First-principles data

GGA-PBEsol predicts that Li substituting for Ag in PtAg3 [Pm-3m] (1 in 24) has a substitution energy of -0.83 eV. r²SCAN+D3(BJ)+SOC predicts that the neutral Se vacancy (VSe) (site 1 of 2) in Ag2Ga2Se3Po [C2] (32-atom supercell, referenced to the pure elements) (remark: doubtful: it includes the strain energy of another functional's geometry) has a formation energy of 1.92 eV.